ordered Sn0.5Ge0.5Sb2Se4 [P1] | HSE06@PBE (remark: doubtful: the step to a band edge, which was taken from another method's bands, may not hold here) | calculated energy gap: 0.50 eV
TaNbN [P3m1] | r2SCAN+D3(BJ)-ATM+SOC | D(E) averaged from about 0.2 eV below to about 0.2 eV above E_F: 0.373 states/eV per atom | mean Fermi speed: 6.431 10⁵ m/s
ZrHf2SSe5 [P3m1] | GW (G₀W₀@PBE) | calculated smallest valence-to-conduction band gap at the same k-point: 1.946 eV
InGaAlAs3 [P3m1], strained +1.8% in shear between [0001] and [11-20] | GFN1-xTB (tight binding) | elastic strain energy: 0.299 meV/atom | shear component of the stress tensor: 0.227 GPa
B4NP2As [Amm2], pressurized to 8 GPa | PBEsol | unit-cell edge length a: 3.062 Å | unit-cell edge length b: 6.153 Å | unit cell dimension c: 8.654 Å | ρ: 3.954 g/cm^3 | avg. NN distance r_NN: 1.767 Å | minimum first-shell coordination distance d_min of As: 1.917 Å
ordered Ga0.5Al0.5P [P3m1] | PBE | formation energy from the elements: -0.52 eV atom⁻¹
Ga2AlSb3 [I-4m2] | PBEsol (remark: doubtful) | ρ: 5.101 g/cm^3
GeSi5C5Sn [R3], (0001) in-plane biaxial strain of +2% | PBE | calculated energy gap: 1.41 eV
VNb2O7 [Cm] | PBE+U | highest spin moment of any atom: 1.090 Bohr magnetons
PbSi5C6 [Cm] | GFN1-xTB (tight binding) | hole eff. mass (directional harmonic avg.): 1.257 m0 | polycrystalline shear modulus in the Voigt-Reuss-Hill approximation: 117.4 GPa | E_VRH: 290.8 GPa
HfWO4 [P4/mmm], ε_[001] = +0.75%, uniaxial | PBEsol | average volume per atom: 10.2 A^3/atom
NaH [Fm-3m], (001) in-plane biaxial strain of +1% | HSE06 | calculated smallest valence-to-conduction band gap at the same k-point: 5.726 eV